Computed values

CCSD(T)//ωB97X-D3(BJ) gives the gas-phase dissociative electron attachment e⁻ + WH5 → WH4⁻ + H (remark: not checked against measurements) a thermochemical threshold energy at 0 K of 1.35 eV.

B2GP-PLYP-D3(BJ)//ωB97X-D3(BJ) predicts that the reaction Ag(PH3)(g) + e⁻ → Ag⁺(g) + PH3(g) + 2e⁻ (remark: not checked against measurements) has a thermochemical threshold energy at 0 K of 7.77 eV.

ωB97M-V//ωB97X-D3(BJ) predicts that the electron-attachment-induced cleavage of vapor-phase CHFCl2 into neutral CFCl2 and the atomic hydrogen anion (remark: not checked against measurements) has a thermochemical threshold energy at 0 K of 3.37 eV.

r²SCAN-D4//ωB97X-D3(BJ) predicts that the gas-phase reaction e + OsBr → Br⁺ + Os + 2e (remark: not checked against measurements; includes a large, rough spin-orbit shift) has a thermochemical threshold energy at 0 K of 15.22 eV.

B2GP-PLYP-D3(BJ)//ωB97X-D3(BJ) gives the gas-phase ion-pair formation e⁻ + Zr(vinyl)4 → Zr(vinyl)3⁺ (rearranged) + C2H3⁻ + e⁻ (remark: not checked against measurements) a thermochemical threshold energy at 0 K of 8.45 eV.

PBE0-D3(BJ)//ωB97X-D3(BJ) gives the electron-induced cleavage of a free BCl2(NCO) molecule into neutral BCl2, the NCO⁺ fragment ion and 2 outgoing electrons (remark: not checked against measurements) a thermochemical threshold energy at 0 K of 17.34 eV.

PBE0-D3(BJ)//ωB97X-D3(BJ) gives O⁻ formation from gas-phase WO by electron attachment with loss of atomic W (remark: not checked against measurements; includes a large, rough spin-orbit shift; a ground state's spin is unsure) a thermochemical threshold energy at 0 K of 5.44 eV.

r²SCAN-D4//ωB97X-D3(BJ) gives dissociative electron attachment to gas-phase CH2SH producing CH2⁻ and SH (parent molecule: sulfanylmethyl radical) (remark: not checked against measurements) a thermochemical threshold energy at 0 K of 3.21 eV.

ωB97M-V//ωB97X-D3(BJ) gives dissociative electron attachment to gas-phase Fe(PF3)2 producing Fe(PF3)⁻ and PF3 (remark: not checked against measurements) a thermochemical threshold energy at 0 K of -0.02 eV.

r²SCAN-D4//ωB97X-D3(BJ) gives the gas-phase dissociative electron attachment e⁻ + BH2(NHtBu) → BH(NHtBu)⁻ + H (remark: not checked against measurements) a thermochemical threshold energy at 0 K of 4.46 eV.

r²SCAN-D4//ωB97X-D3(BJ) gives the reaction ZnF(g) + e⁻ → Zn⁺(g) + F⁻(g) + e⁻ (remark: not checked against measurements) a thermochemical threshold energy at 0 K of 9.26 eV.

ωB97M-V//ωB97X-D3(BJ) gives electron-impact ion-pair formation from gas-phase P(OH) giving P⁺ + OH⁻ (remark: not checked against measurements) a thermochemical threshold energy at 0 K of 12.37 eV.

CCSD(T)//ωB97X-D3(BJ) gives the gas-phase ion-pair formation e⁻ + SnMe2Br → SnMe2⁺ + Br⁻ + e⁻ (remark: not checked against measurements) a thermochemical threshold energy at 0 K of 6.89 eV.

r²SCAN-D4//ωB97X-D3(BJ) gives the gas-phase dissociative ionization e⁻ + Mo(PhEt)(CO)2 → Mo(CO)2 + PhEt⁺ + 2 e⁻ (PhEt: ethylbenzene) (remark: not checked against measurements; a ground state's spin is unsure) a thermochemical threshold energy at 0 K of 11.37 eV.

B2GP-PLYP-D3(BJ)//ωB97X-D3(BJ) gives electron-impact cracking of W(CO)4(NH3) gas to W(CO)4⁺ + NH3 + 2e⁻ (remark: not checked against measurements) a thermochemical threshold energy at 0 K of 9.92 eV.

PBE0-D3(BJ)//ωB97X-D3(BJ) predicts that dissociative electron attachment to gas-phase RuO(OH) producing RuO⁻ and OH (remark: not checked against measurements; a ground state's spin is unsure) has a thermochemical threshold energy at 0 K of 2.36 eV.

ωB97M-V//ωB97X-D3(BJ) predicts that the gas-phase dissociative electron attachment e⁻ + SbClBr2 → SbClBr⁻ + Br (remark: not checked against measurements; a ground state's spin is unsure) has a thermochemical threshold energy at 0 K of 0.78 eV.

B2GP-PLYP-D3(BJ)//ωB97X-D3(BJ) predicts that electron-impact cracking of AlH(NiPr2) gas to AlH⁺ + NiPr2 + 2e⁻ (remark: not checked against measurements) has a thermochemical threshold energy at 0 K of 10.59 eV.

CCSD(T)//ωB97X-D3(BJ) predicts that the gas-phase dissociative electron attachment e⁻ + S(O)H → SH⁻ + O (remark: not checked against measurements) has a thermochemical threshold energy at 0 K of 1.85 eV.

r²SCAN-D4//ωB97X-D3(BJ) predicts that electron-impact cracking of InCl(OH)2 gas to InCl(OH)⁺ + OH + 2e⁻ (remark: not checked against measurements) has a thermochemical threshold energy at 0 K of 11.37 eV.

CCSD(T)//ωB97X-D3(BJ) predicts that the gas-phase dissociative ionization e⁻ + SiH3(OSiMe3) → SiH3 + OSiMe3⁺ (rearranged) + 2 e⁻ (remark: not checked against measurements) has a thermochemical threshold energy at 0 K of 11.57 eV.

r²SCAN-D4//ωB97X-D3(BJ) predicts that the gas-phase ion-pair formation e⁻ + TiCl4(PMe3) → TiCl4⁻ + PMe3⁺ + e⁻ (remark: not checked against measurements) has a thermochemical threshold energy at 0 K of 5.90 eV.

B2GP-PLYP-D3(BJ)//ωB97X-D3(BJ) gives dissociative electron attachment to gas-phase VO(OH) producing VO⁻ and OH (remark: not checked against measurements; spin-contaminated) a thermochemical threshold energy at 0 K of 3.50 eV.

PBE0-D3(BJ)//ωB97X-D3(BJ) gives the polar dissociation of an isolated FeBr(CO)3 molecule to FeBr(CO)2⁻ and CO⁺ by electron impact (remark: not checked against measurements; the double hybrid and the other functionals disagree; a ground state's spin is unsure) a thermochemical threshold energy at 0 K of 12.69 eV.